Calculated properties

According to DFT-PBEsol, the C11b-phase MoSi2 bicrystal boundary of symmetric tilt type, with grain boundary plane (104) and rotation axis [010] (remark: not checked against measurements; the cut leaves faces that lie above the crystal's plain ones) has a work of separation of 4.15 J/m^2.
At the DFT-PBEsol level, the Σ67(337)[1-10] symmetric tilt boundary in an fcc Ag bicrystal (remark: not checked against measurements; a lower structure may exist; the work of separation may be too high; may not be converged; may depend on the cell's size) shows a work of separation of 1.91 J/m^2.
According to DFT-PBEsol, the Σ5 (110)/(7-10)[001] asymmetric tilt grain boundary in rock-salt TiN (remark: not checked against measurements; may depend on the cell's size) has a work of separation of 1.83 J/m^2.
At the DFT (r2SCAN) level, the Σ3 (110) twist grain boundary in fluorite NiSi2 (remark: not checked against measurements) shows a work of separation of 1.87 J/m^2.
According to RPBE, the fcc Rh(001)/O/fcc Rh(001) junction with 15.6 O atoms per nm² (listed in order from bottom to top, close-packed rows aligned in plane) (remark: the same calculation in r2SCAN missed its lab check; an idealized interface) has a W_sep (weakest cleavage plane) of 0.65 J/m^2.
At the RPBE level, the Σ57 (445)[1-10] symmetric tilt grain boundary in fcc Ir (remark: not checked against measurements) shows a work of separation of 3.20 J/m^2.
At the hybrid DFT (HSE06) level, the Σ21 (541)[-111] symmetric tilt grain boundary in diamond-cubic Si (remark: not checked against measurements; may depend on the cell's size) shows a work of separation of 2.86 J/m^2.
According to RPBE, the Σ77 (645)[11-2] symmetric tilt grain boundary in fcc Cu (remark: not checked against measurements) has a work of separation of 1.83 J/m^2.
At the RPBE level, the (501)[010] symmetric tilt grain boundary in C11b WSi2 (remark: not checked against measurements) shows a work of separation of 3.31 J/m^2.
According to DFT (r2SCAN), the [1-10]-axis Σ3 (77-8)/(-1-14) asymmetric tilt CSL boundary in W (bcc) (remark: not checked against measurements) has a work of separation of 6.61 J/m^2.
At the RPBE level, the [1-10]-axis Σ3 (55-4)/(-1-18) asymmetric tilt CSL boundary in Ta (bcc) (remark: not checked against measurements) shows a work of separation of 4.39 J/m^2.
At the DFT (r2SCAN) level, the Σ3 (22-1)/(001)[1-10] asymmetric tilt grain boundary in diamond-cubic C (remark: not checked against measurements; a lower structure may exist; may not be converged) shows a work of separation of 7.16 J/m^2.
At the DFT-PBEsol level, the (10-13)[1-210] symmetric tilt grain boundary in hcp Zr (remark: not checked against measurements; the work of separation may be too high) shows a work of separation of 3.60 J/m^2.
At the DFT (r2SCAN) level, the Σ19 (532)[-111] symmetric tilt grain boundary in CsCl-type RuAl (remark: not checked against measurements; may depend on the cell's size) shows a work of separation of 3.97 J/m^2.
According to hybrid DFT (HSE06), the Σ99 (557)[1-10] symmetric tilt grain boundary in rock-salt MgO (remark: not checked against measurements) has a work of separation of 2.92 J/m^2.
According to DFT (r2SCAN), the CsCl-type NiAl(110) / 6.9 Si atoms per nm² / CsCl-type NiAl(110) junction (listed from the bottom up, close-packed rows parallel) (remark: this method missed its lab check; an idealized interface; the parted faces rebuild; a lower structure may exist) has a W_sep (weakest cleavage plane) of 3.30 J/m^2.
At the RPBE level, the Σ53 (950)[001] symmetric tilt grain boundary in fcc Al (remark: not checked against measurements) shows a work of separation of 1.36 J/m^2.
According to RPBE, the Σ57 (227)[1-10] symmetric tilt grain boundary in CsCl-type IrAl (remark: not checked against measurements) has a work of separation of 3.15 J/m^2.
At the DFT (r2SCAN) level, the Σ21 (111) twist grain boundary in diamond-cubic Ge (remark: not checked against measurements) shows a work of separation of 1.97 J/m^2.
According to RPBE, the (22-45)[1-100] symmetric tilt grain boundary in hcp Ru (remark: not checked against measurements) has a work of separation of 4.13 J/m^2.
At the RPBE level, the (31-44) twin in hcp Re (remark: not checked against measurements; may depend on the cell's size) shows a work of separation of 4.99 J/m^2.
At the RPBE level, the (11-23) twin in WC-type MoP (remark: not checked against measurements) shows a work of separation of 2.64 J/m^2.
According to RPBE, the Σ3 (110)/(114)[1-10] asymmetric tilt grain boundary in L12 Al3Sc (remark: not checked against measurements; a lower structure may exist) has a work of separation of 2.11 J/m^2.
At the DFT-PBEsol level, the (302)[010] symmetric tilt grain boundary in rutile TiO2 (remark: not checked against measurements; may depend on the cell's size; a lower structure may exist; the boundary is a wide layer) shows a work of separation of 1.36 J/m^2.